Computed values

Compound	Symmetry	System	Theory	Remark	Result
Ru_Ti in a-Ti35Al15N50	-	mean over sites	r²SCAN	not checked against measurements; a learned potential made the glass; some hops don't start from their lowest state; sites were chosen for an easy hop of the host's atom	barrier to hop into a neighbouring Ti vacancy 0.55 eV
CF2CO adsorbed on the Ru (0001) facet	-	-	rev-vdW-DF2	-	shortest bond from adsorbate O to surface Ru 2.08 Å; shortest bond from adsorbate C to surface Ru 2.06 Å; O-C bond length within the adsorbate 1.30 Å; C-C bond length within the adsorbate 1.47 Å; longest C-F bond length within the adsorbate 1.41 Å
amorphous In-Ga-Zn-O (In:Ga:Zn = 1:3:2)	-	Zn atom (bonded to 5 O; 3.73 Å from the defect) at interstitial H (charge -1; as a hydroxyl; nearest metals Ga at 2.4 Å, Zn at 2.6 Å, In at 2.9 Å, Zn at 3.0 Å and Zn at 3.0 Å)	LAK on r2SCAN geometries	such values missed their lab check; a learned potential made the glass; metals trap two of the electrons, and in HSE06 such forms are almost never as stable as charge +1; includes a lasting rearrangement of the glass	quadrupole coupling C_Q of ⁶⁷Zn -17.6 MHz
N at the W Σ3 (112) symmetric tilt GB with [1-10] tilt axis (bcc)	-	one solute atom per 0.74 nm²	PBEsol	only its sign in r2SCAN was checked against measurements	Rice-Wang change in the work of separation per solute atom (negative if embrittling) (solute left where the cleavage finds it) -0.95 eV
clean Si(001)-2×1	-	band of the torsion of SiH2 bonded to Si (mixed with the rock of SiH2 bonded to Ge and Si; Ge-Si stretch of SiH2 bonded to Ge and Si; the higher in wavenumber of 2 such; one mode per cell) at the reacting site after the step Si2H6(g) → Si2H5* + H* (at the two atoms of one dimer (bare Si and bare Ge)), 2.4 nm² cell	r2SCAN+rVV10	the product may have lower forms	share of the named motion in the band 25 %
Si-N bond breaking by aqueous N(CH3)4⁺/OH⁻ etchant in the Si nitride model cluster Si(NHSiH3)2F-NHSiH3	-	3 further explicit waters, etchant at 1 mol/L, its parts already together, associative path	ωB97M-V/C-PCM//B3LYP-D4	this method missed its lab check; ωB97M-V's Si-N barriers are far below those from measured etch rates	Gibbs energy barrier at 25 °C (largest rise from the reactants or any minimum reached first) 56.2 kJ/mol; log10 of the Eyring rate per bond in s⁻¹ (25 °C, 1 mol/L of preassociated etchant) 2.9
alpha-quartz silicon(IV) oxide	P3_221	P_Si defect, net spin 0 μB at charge +1 and 1 μB at charge 0	r²SCAN	one charge is never the lowest (negative U); such barriers missed their lab check, and real ones can be far lower	classical capture barrier from the configuration-coordinate curves (hole capture at charge 0) 0.47 eV
HN(CH3)2 adsorbed on Si-terminated t-MoSi2(112)	-	-	RPBE//rev-vdW-DF2	the same calculation in rev-vdW-DF2 missed its lab check on binding energies	harmonic free energy of adsorption at 10 Pa (200 °C) 0.63 eV; harmonic free energy of adsorption at 10 Pa (300 °C) 0.88 eV; harmonic free energy of adsorption at 10 Pa (400 °C) 1.13 eV
antipolar orthorhombic (Pbca) HfO2 doped with 3.12 cat.% Mg, charge-compensated by oxygen vacancies on 1.56% of the O sites	-	clamped to the polar phase's (111) plane at 0% biaxial strain, in its own lowest orientation, one quasi-random Hf31MgO63 cell	r2SCAN+rVV10	not checked against measurements	energy relative to the polar Pca21 film -15.1 meV per formula unit
the fcc Ir(111) / one sheet of 2H-MoS2 / fcc Ir(111) junction	-	listed from the bottom up, matched at 4:3:4 surface cells, strained by up to 0.7%, each crystal's close-packed rows turned from the last one's by 30° then 30°, the two leads aligned, taking the sheet's zigzag rows	PBEsol + SOC + Landauer transport	the same calculation in r2SCAN missed its lab check on sharp joins of pure metals; an idealized interface	specific resistance 1.78 fΩ m²; mean electron reflection probability 76.3 %; Landauer conductance per area 0.4284 ×10¹⁵ S/m²
gallium monoarsenide (GaAs)	-	(Si_Ga–Si_As) defect complex, charge 0, C3v symmetry, local vibrational mode: the 4th highest of 4	r²SCAN	may lie within the host's longitudinal optical band	harmonic wavenumber 296 cm-1; harmonic wavenumber (³⁰Si in place of ²⁸Si at both of the defect's Si) 293 cm-1
reaction Nb(N(CH3)2)5(g) + 15/2 SiH2I2(g) → NbSi2(s) + 2 SiI4(g) + 7/2 SiI2(g) + 5 HCN(g) + 10 H2(g) + 5 CH4(g)	-	-	CCSD(T) with measured sublimation enthalpies and rev-vdW-DF2's formation energy of the solid	-	reaction enthalpy at 298 K 7.11 eV
free-standing (010) slab of polar orthorhombic (Pca21) Hf0.5Zr0.5O2 with 6 cation layers	-	polar axis c, Hf and Zr in alternate planes, with 1 HF taken up on each face per 27 Å² cell	HSE06 on r2SCAN+rVV10 geometries	not checked against measurements; sensitive to the arrangement of H; the k-mesh can miss a band edge	electron affinity (from the bulk band edge, mean of both faces) 3.41 eV
gas-phase dissociation SnMe(NMe2) → SnMe + NMe2	-	-	B2GP-PLYP-D3(BJ)//ωB97X-D3(BJ)	not checked against measurements	bond dissociation energy at 0 K 2.79 eV
nickel monoaluminide (NiAl)	Pm-3m	B_Ni defect	PBEsol + defect scattering theory	not checked against measurements	residual resistivity in the dilute limit 5.06 μΩ cm per at.%
2H-WSe2 (P63/mmc) with a substitutional P_Se density of 5.0×10²⁰ cm⁻³ (1.56% of the Se sublattice)	-	bulk layered crystal, periodic array of neutral dopants, at the undoped r2SCAN+rVV10 lattice, no spin-orbit coupling	TASK on r2SCAN+rVV10 geometries	not checked against measurements	band velocity relative to the undoped band's (corrected for the array's band folding, at the Fermi surface) 0.91; spectral weight kept by the unfolded band (at the Fermi surface) 70 %; share of the band on P (at the Fermi surface) 6.1 %; share of the band on the replaced atom before doping (at the Fermi surface) 0.4 %
gas-phase reaction TiCp(NMe2)3 → TiCp(NMe2)2 + NMe2	-	-	a collision-limit estimate on ωB97M-V//PBE0-D3(BJ)	not checked against measurements; unsure, as CCSD(T) disagrees	log10 of an upper bound on the high-pressure rate constant in s⁻¹ (200 °C) -7.7; log10 of an upper bound on the high-pressure rate constant in s⁻¹ (300 °C) -2.9; log10 of an upper bound on the high-pressure rate constant in s⁻¹ (400 °C) 0.5
the gas-phase dissociative ionization e⁻ + RuCpCl(CO)2 → RuCpCl(CO)⁺ + CO + 2 e⁻	-	-	r2SCAN-D4//ωB97X-D3(BJ)	not checked against measurements	thermochemical threshold energy at 0 K 9.60 eV
thermal (plasma-free) ALD of Mo on Mo(110), MoO2Br2 + CH3CH2OH chemistry	-	doses: 10 Pa for 2 s then 100 Pa for 10 s, with 5 s purges	a mean-field microkinetic model on optB88-vdW//rev-vdW-DF2 (worse than guessing on published processes)	this model missed its lab check; saturation is unsure, as dense layers rebuild the surface; no growth of Mo; that may be false, as this functional puts deposition too far uphill	net Mo growth per cycle (100 °C) 0.00 atoms/nm²; net Mo growth per cycle (200 °C) 0.00 atoms/nm²; net Mo growth per cycle (300 °C) 0.00 atoms/nm²
ZrCu2Zn	Fm-3m	-	RPBE + Boltzmann transport with electron-phonon scattering	the same calculation in r2SCAN missed its lab check on Hall coefficients for a constant mean free path	ordinary weak-field Hall coefficient at 295 K (negative if electron-like) 1.31 ×10⁻¹⁰ m³/C; phonon-limited Hall mobility at 295 K 6.0 cm²/(V s)
near-interface oxygen vacancy in a-Al2O3/a-InGaZnO4	-	6.4 Å into the amorphous InGaZnO4 from interface 1	HSE06	one site in one model; shallow levels aren't counted; the defect moves or rebonds away from this site; a lower structure may be missing	stable charge across the gap of amorphous InGaZnO4 2 e
the reaction Mo(NH3)(Cp)* → Mo(Cp)* + NH3* on Mo/N-terminated β-Mo2N(001)	-	-	harmonic transition-state theory on optB88-vdW//rev-vdW-DF2	the same calculation in rev-vdW-DF2 missed its lab check on barriers; the program warned about an electronic state	log10 of the backward rate constant in s⁻¹ (300 °C, per site at unit coverages) 5.6
second intermediate minimum on the reaction path for Si–N bond rupture by H2O with NH3 assistance in the water-solvated SiN_x model cluster Si(OH)3-NH2	-	3 further explicit waters, etchant at 1 mol/L, associative path; at this point: adduct	ωB97M-V/SMD//B3LYP-D4	-	Si-N Wiberg bond order (bond to the leaving group) 0.40; intrinsic atomic orbital charge on the central Si 1.85 e; intrinsic atomic orbital charge on the leaving N -0.76 e
O-doped InP (F-43m, 6.1×10²⁰ cm⁻³, 3.12% of P sites substituted)	-	periodic array of neutral dopants, at the undoped r2SCAN+rVV10 lattice, no spin-orbit coupling	LAK on r2SCAN geometries	not checked against measurements; its carriers are neither clearly free nor bound; the conduction band edge is ill-defined	shift on doping of the lowest level into which the conduction band edge splits -0.858 eV; spectral weight of the lowest level into which the conduction band edge splits 42 %; shift on doping of the second-lowest level into which the conduction band edge splits 0.334 eV; spectral weight of the second-lowest level into which the conduction band edge splits 50 %